## Ca4GaSb in R-3m, no. 166
DFT (PBEsol) results
lattice parameter a: 5.166 Å
unit-cell parameter c: 25.48 Å
mass density: 2.976 g/cm³
⟨d_NN⟩: 3.079 Å